Simulation summary

Cu2NiBa (R-3m, no. 166), copper-site iron (Fe_Cu), 1 out of 16 / vdW-DF2 / density of states within about 0.4 eV of the Fermi energy 0.656 states/eV per atom / spin polarization ratio near the Fermi energy -6.70 % / net spin magnetisation per cell 2.812 μ_B / largest local magnetic moment (spin contribution) 2.378 μ_B
Nb11Ta, film with its surfaces parallel to the (001) planes, approximately 15 Å thick / r2SCAN / density of states within about 0.2 eV of the Fermi energy 0.988 states/eV per atom
Ni2ZrSi2 (I4/mmm, no. 139), zirconium-site palladium (Pd_Zr), 1 out of 5 / HSE06 / density of states within about 0.4 eV of the Fermi energy 0.377 states/eV per atom
MoTa2N3 (P-6m2, no. 187), nitrogen-site arsenic (As_N) (next to 6 Ta), 1 out of 12 / HISS / density of states within about 0.4 eV of the Fermi energy 0.215 states/eV per atom